Simulation summary

At the r2SCAN+rVV10 level, VMo5 [Cmmm] shows a cell volume per atom of 15.1 Å^3/atom.

At the DFT-HSE06 level, Ga₄C₂SSe [I4̄, tetragonal] shows a cell volume per atom of 16.4 Å^3/atom.

According to MACE-MPA-0 (machine-learned potential), V2CoNiSi2 [P-4m2] (-1% biaxial strain in the (001) plane) has a cell volume per atom of 13.5 Å^3/atom.

At the SevenNet-l3i5 (machine-learned potential) level, FeSc₄SeS₂ [P2/m, monoclinic] shows a cell volume per atom of 18.8 Å^3/atom.